Computed values

rubidium potassium gold sulfide (RbKAu<sub>2</sub>S<sub>2</sub>) (space group Amm2, No. 38); DFT (PBEsol); ⟨ε<sub>∞</sub>⟩ 4.708; static refractive index n(0) averaged over directions 2.170